Computed values

InGaZnO4 (amorphous, low density, 5.24 g/cm³), Zn atom (neighbours O at 1.94, 1.96 and 1.97 Å; nearest metal Ga at 2.81 Å; 2.0 Å from the defect) at an O vacancy (charge +1; the missing O was bonded to 1 In, 1 Ga and 1 Zn; nearest metals Ga at 1.5 Å, Zn at 2.0 Å, In at 2.4 Å, Zn at 3.0 Å and In at 3.6 Å); r2SCAN (remark: not checked against measurements; a learned potential made the glass; the isotropic part lacks core polarization; this form is never the stable one in HSE06); isotropic value of the ⁶⁷Zn hyperfine A tensor: 121 MHz; principal ⁶⁷Zn hyperfine coupling constant of smallest magnitude: 110 MHz; ⁶⁷Zn HFC tensor principal value of intermediate magnitude: 119 MHz; largest-magnitude principal component of the zinc-67 hyperfine interaction: 136 MHz
indium zinc oxide (amorphous, 1 In per 3 Zn), Zn atom (neighbours O at 1.90, 1.96 and 1.97 Å; nearest metal Zn at 2.73 Å; 3.1 Å from the defect) at an O vacancy holding one H (charge 0; as H on metal; the missing O was bonded to 2 In and 2 Zn; nearest metals Zn at 2.0 Å, In at 2.1 Å, In at 2.4 Å, Zn at 3.0 Å and Zn at 3.1 Å); LAK on r²SCAN geometries (remark: not checked against measurements; a learned potential made the glass; the isotropic part lacks core polarization; this form is never the stable one in HSE06); isotropic value of the ⁶⁷Zn hyperfine A tensor: 15.0 MHz; principal ⁶⁷Zn hyperfine coupling constant of smallest magnitude: 3.9 MHz; ⁶⁷Zn HFC tensor principal value of intermediate magnitude: 10.8 MHz; largest-magnitude principal component of the zinc-67 hyperfine interaction: 30.4 MHz
indium zinc oxide (amorphous, 1 In per 2 Zn), Zn atom (neighbours O at 1.87, 1.99 and 2.04 Å; nearest metal In at 2.66 Å; 3.06 Å from the defect) at an O vacancy holding one H (charge 0; as H on metal; the missing O was bonded to 3 Zn; nearest metals Zn at 1.6 Å, Zn at 1.7 Å, Zn at 2.8 Å, Zn at 3.1 Å and In at 3.2 Å); r2SCAN (remark: not checked against measurements; a learned potential made the glass; the isotropic part lacks core polarization; this form is never the stable one in HSE06); isotropic value of the ⁶⁷Zn hyperfine A tensor: 309 MHz; principal ⁶⁷Zn hyperfine coupling constant of smallest magnitude: 296 MHz; ⁶⁷Zn HFC tensor principal value of intermediate magnitude: 299 MHz; largest-magnitude principal component of the zinc-67 hyperfine interaction: 333 MHz
amorphous Ga-Zn oxide (Ga:Zn = 1:5), Zn atom (neighbours O at 1.87, 1.91 and 2.00 Å; nearest metal Zn at 2.87 Å; 4.93 Å from the defect) at an O vacancy holding one H (charge 0; as H on metal; the missing O was bonded to 4 Zn; nearest metals Zn at 1.8 Å, Zn at 1.8 Å, Zn at 2.2 Å, Zn at 2.7 Å and Zn at 3.3 Å); LAK on r²SCAN geometries (remark: not checked against measurements; a learned potential made the glass; it may ionize in a larger cell; the isotropic part lacks core polarization; this form is never the stable one in HSE06); isotropic value of the ⁶⁷Zn hyperfine A tensor: 11.5 MHz; principal ⁶⁷Zn hyperfine coupling constant of smallest magnitude: 11.2 MHz; ⁶⁷Zn HFC tensor principal value of intermediate magnitude: 11.5 MHz; largest-magnitude principal component of the zinc-67 hyperfine interaction: 11.9 MHz
amorphous InGaZnO_x (In/Ga/Zn molar ratio 1/3/6), Zn atom (neighbours O at 1.94, 1.94, 2.02 and 2.27 Å; nearest metal Ga at 3.01 Å; 4.87 Å from the defect) at an O vacancy (charge +1; the missing O was bonded to 1 Ga and 2 Zn; nearest metals Zn at 1.6 Å, Ga at 1.8 Å, Zn at 2.4 Å, Zn at 2.6 Å and Ga at 2.8 Å); HSE06 on r²SCAN geometries (remark: not checked against measurements; a learned potential made the glass; the isotropic part lacks core polarization; this form is never the stable one in HSE06); isotropic value of the ⁶⁷Zn hyperfine A tensor: 7.5 MHz; principal ⁶⁷Zn hyperfine coupling constant of smallest magnitude: 6.6 MHz; ⁶⁷Zn HFC tensor principal value of intermediate magnitude: 7.3 MHz; largest-magnitude principal component of the zinc-67 hyperfine interaction: 8.7 MHz
gallium zinc oxide (amorphous, 1 Ga per 1 Zn), Zn atom (neighbours O at 1.88, 2.03, 2.03 and 2.06 Å; H at 2.00 Å; nearest metal Ga at 2.78 Å; 2.0 Å from the defect) at interstitial H (charge 0; as H on metal; nearest metals Zn at 1.7 Å, Zn at 2.0 Å, Ga at 3.0 Å, Ga at 3.1 Å and Ga at 3.1 Å); HSE06 on r²SCAN geometries (remark: a learned potential made the glass; the isotropic part lacks core polarization; this form is never the stable one in HSE06); isotropic value of the ⁶⁷Zn hyperfine A tensor: -37.2 MHz; principal ⁶⁷Zn hyperfine coupling constant of smallest magnitude: -28.8 MHz; ⁶⁷Zn HFC tensor principal value of intermediate magnitude: -37.0 MHz; largest-magnitude principal component of the zinc-67 hyperfine interaction: -45.9 MHz
amorphous InGaZnO_x (In/Ga/Zn molar ratio 4/2/3), Zn atom (neighbours O at 1.88, 1.99, 2.02 and 2.13 Å; nearest metal Zn at 2.79 Å; 4.58 Å from the defect) at an O vacancy (charge +1; the missing O was bonded to 2 In and 1 Zn; nearest metals In at 2.0 Å, Zn at 2.1 Å, In at 2.2 Å, Ga at 3.5 Å and In at 3.5 Å); r2SCAN (remark: not checked against measurements; a learned potential made the glass; it may ionize in a larger cell; the isotropic part lacks core polarization; this form is never the stable one in HSE06); isotropic value of the ⁶⁷Zn hyperfine A tensor: 26.5 MHz; principal ⁶⁷Zn hyperfine coupling constant of smallest magnitude: 25.4 MHz; ⁶⁷Zn HFC tensor principal value of intermediate magnitude: 25.6 MHz; largest-magnitude principal component of the zinc-67 hyperfine interaction: 28.4 MHz
amorphous InGaZnO_x (In/Ga/Zn molar ratio 2/1/2), Zn atom (neighbours O at 1.95, 1.98, 2.04 and 2.09 Å; nearest metal Zn at 2.92 Å; 3.44 Å from the defect) at an O vacancy holding one H (charge 0; as H on metal; the missing O was bonded to 1 In, 1 Ga and 1 Zn; nearest metals Ga at 1.8 Å, Zn at 1.9 Å, In at 2.7 Å, Zn at 3.0 Å and Zn at 3.3 Å); r2SCAN (remark: not checked against measurements; a learned potential made the glass; it may ionize in a larger cell; the isotropic part lacks core polarization; this form is never the stable one in HSE06); isotropic value of the ⁶⁷Zn hyperfine A tensor: 26.3 MHz; principal ⁶⁷Zn hyperfine coupling constant of smallest magnitude: 24.9 MHz; ⁶⁷Zn HFC tensor principal value of intermediate magnitude: 25.6 MHz; largest-magnitude principal component of the zinc-67 hyperfine interaction: 28.3 MHz
gallium zinc oxide (amorphous, 1 Ga per 2 Zn), Zn atom (neighbours O at 1.89, 1.90, 2.06, 2.22 and 2.39 Å; nearest metal Ga at 2.75 Å; 2.97 Å from the defect) at interstitial H (charge 0; as H on metal; nearest metals Zn at 1.7 Å, Zn at 1.9 Å, Zn at 2.9 Å, Zn at 3.0 Å and Ga at 3.1 Å); r2SCAN (remark: a learned potential made the glass; the isotropic part lacks core polarization; this form is never the stable one in HSE06); isotropic value of the ⁶⁷Zn hyperfine A tensor: -9.2 MHz; principal ⁶⁷Zn hyperfine coupling constant of smallest magnitude: -8.1 MHz; ⁶⁷Zn HFC tensor principal value of intermediate magnitude: -8.7 MHz; largest-magnitude principal component of the zinc-67 hyperfine interaction: -10.8 MHz
indium zinc oxide (amorphous, 1 In per 5 Zn), Zn atom (neighbours O at 1.90, 2.04 and 2.20 Å; nearest metal Zn at 2.71 Å; 1.8 Å from the defect) with the most spin in its sphere at an O vacancy (charge +1; the missing O was bonded to 4 Zn; nearest metals Zn at 1.8 Å, Zn at 2.1 Å, Zn at 2.3 Å, Zn at 2.6 Å and Zn at 3.6 Å); r2SCAN (remark: not checked against measurements; a learned potential made the glass; it may ionize in a larger cell; the isotropic part lacks core polarization; this form is never the stable one in HSE06); isotropic value of the ⁶⁷Zn hyperfine A tensor: 263 MHz; principal ⁶⁷Zn hyperfine coupling constant of smallest magnitude: 255 MHz; ⁶⁷Zn HFC tensor principal value of intermediate magnitude: 256 MHz; largest-magnitude principal component of the zinc-67 hyperfine interaction: 278 MHz
amorphous InGaZnO_x (In/Ga/Zn molar ratio 2/1/1), Zn atom (neighbours O at 1.92, 1.93 and 2.19 Å; H at 1.63 and 1.68 Å; nearest metal Zn at 2.80 Å; 1.63 Å from the defect) at an O vacancy holding two H (charge +1; as two H on metals; the missing O was bonded to 1 In, 1 Ga and 1 Zn; nearest metals Zn at 1.7 Å, Ga at 2.0 Å, In at 2.3 Å, Ga at 2.8 Å and Zn at 3.6 Å); HSE06 on r²SCAN geometries (remark: a learned potential made the glass; the structure isn't a minimum in HSE06; the isotropic part lacks core polarization; this form is never the stable one in HSE06); isotropic value of the ⁶⁷Zn hyperfine A tensor: -39.9 MHz; principal ⁶⁷Zn hyperfine coupling constant of smallest magnitude: -22.7 MHz; ⁶⁷Zn HFC tensor principal value of intermediate magnitude: -38.7 MHz; largest-magnitude principal component of the zinc-67 hyperfine interaction: -58.3 MHz
amorphous InGaZnO_x (In/Ga/Zn molar ratio 2/1/3), Zn atom (neighbours O at 1.89, 1.95, 2.05 and 2.13 Å; nearest metal Ga at 2.75 Å; 2.56 Å from the defect) at interstitial H (charge 0; as H on metal; nearest metals Zn at 1.8 Å, Zn at 1.9 Å, Zn at 2.6 Å, Ga at 2.6 Å and Zn at 3.0 Å); HSE06 on r²SCAN geometries (remark: a learned potential made the glass; the structure isn't a minimum in HSE06; the isotropic part lacks core polarization; this form is never the stable one in HSE06); isotropic value of the ⁶⁷Zn hyperfine A tensor: -8.1 MHz; principal ⁶⁷Zn hyperfine coupling constant of smallest magnitude: -8.1 MHz; ⁶⁷Zn HFC tensor principal value of intermediate magnitude: -8.1 MHz; largest-magnitude principal component of the zinc-67 hyperfine interaction: -8.2 MHz
amorphous InGaZnO_x (In/Ga/Zn molar ratio 1/3/2), Zn atom (neighbours O at 1.89, 1.90, 1.97 and 2.08 Å; nearest metal Ga at 2.80 Å; 2.67 Å from the defect) at interstitial H (charge 0; as H on metal; nearest metals Zn at 1.9 Å, Zn at 2.5 Å, Ga at 2.5 Å, Zn at 2.7 Å and Ga at 3.0 Å); HSE06 on r²SCAN geometries (remark: a learned potential made the glass; the structure isn't a minimum in HSE06; the isotropic part lacks core polarization; this form is never the stable one in HSE06); isotropic value of the ⁶⁷Zn hyperfine A tensor: -6.2 MHz; principal ⁶⁷Zn hyperfine coupling constant of smallest magnitude: -5.7 MHz; ⁶⁷Zn HFC tensor principal value of intermediate magnitude: -6.0 MHz; largest-magnitude principal component of the zinc-67 hyperfine interaction: -6.9 MHz
indium zinc oxide (amorphous, 1 In per 1 Zn), Zn atom (neighbours O at 1.90, 1.98 and 2.00 Å; nearest metal Zn at 2.80 Å; 1.91 Å from the defect) at an O vacancy (charge +1; the missing O was bonded to 1 In and 2 Zn; nearest metals Zn at 1.7 Å, Zn at 1.9 Å, In at 2.4 Å, In at 3.4 Å and Zn at 3.6 Å); LAK on r²SCAN geometries (remark: not checked against measurements; a learned potential made the glass; it may ionize in a larger cell; the isotropic part lacks core polarization; this form is never the stable one in HSE06); isotropic value of the ⁶⁷Zn hyperfine A tensor: 154 MHz; principal ⁶⁷Zn hyperfine coupling constant of smallest magnitude: 143 MHz; ⁶⁷Zn HFC tensor principal value of intermediate magnitude: 147 MHz; largest-magnitude principal component of the zinc-67 hyperfine interaction: 173 MHz
amorphous In-Ga-Zn oxide (In:Ga:Zn = 5:1:6), Zn atom (neighbours O at 1.88, 1.89 and 1.89 Å; nearest metal In at 3.08 Å; 2.48 Å from the defect) at an O vacancy (charge +1; the missing O was bonded to 1 In and 3 Zn; nearest metals In at 2.0 Å, Zn at 2.4 Å, Zn at 2.5 Å, Zn at 2.7 Å and Zn at 3.7 Å); LAK on r²SCAN geometries (remark: not checked against measurements; a learned potential made the glass; the isotropic part lacks core polarization; this form is never the stable one in HSE06); isotropic value of the ⁶⁷Zn hyperfine A tensor: -13.9 MHz; principal ⁶⁷Zn hyperfine coupling constant of smallest magnitude: -10.4 MHz; ⁶⁷Zn HFC tensor principal value of intermediate magnitude: -14.6 MHz; largest-magnitude principal component of the zinc-67 hyperfine interaction: -16.6 MHz
amorphous InGaZnO_x (In/Ga/Zn molar ratio 1/1/2), Zn atom (neighbours O at 1.88, 1.90 and 1.99 Å; nearest metal Zn at 2.75 Å; 2.03 Å from the defect) at an O vacancy (charge +1; the missing O was bonded to 2 In and 2 Zn; nearest metals In at 2.0 Å, Zn at 2.0 Å, In at 2.5 Å, Zn at 2.6 Å and Zn at 3.5 Å); r2SCAN (remark: not checked against measurements; a learned potential made the glass; the isotropic part lacks core polarization; this form is never the stable one in HSE06); isotropic value of the ⁶⁷Zn hyperfine A tensor: -14.3 MHz; principal ⁶⁷Zn hyperfine coupling constant of smallest magnitude: -5.6 MHz; ⁶⁷Zn HFC tensor principal value of intermediate magnitude: -15.9 MHz; largest-magnitude principal component of the zinc-67 hyperfine interaction: -21.5 MHz
amorphous InGaZnO_x (In/Ga/Zn molar ratio 3/1/2), Zn atom (neighbours O at 1.87, 1.91, 2.07 and 2.23 Å; H at 1.96 Å; nearest metal Zn at 2.88 Å; 1.96 Å from the defect) at an O vacancy holding two H (charge +1; as two H on metals; the missing O was bonded to 2 In, 1 Ga and 1 Zn; nearest metals In at 2.1 Å, In at 2.1 Å, Ga at 2.3 Å, Zn at 2.8 Å and Ga at 3.3 Å); HSE06 on r²SCAN geometries (remark: a learned potential made the glass; the isotropic part lacks core polarization; this form is never the stable one in HSE06); isotropic value of the ⁶⁷Zn hyperfine A tensor: -48.3 MHz; principal ⁶⁷Zn hyperfine coupling constant of smallest magnitude: -41.3 MHz; ⁶⁷Zn HFC tensor principal value of intermediate magnitude: -45.3 MHz; largest-magnitude principal component of the zinc-67 hyperfine interaction: -58.3 MHz